DFT results

crystal & symmetry & functional & compression modulus [GPa] \\
\hline
CdMg$_5$SSe$_5$ & P3m1, trigonal & r2SCAN & 52 \\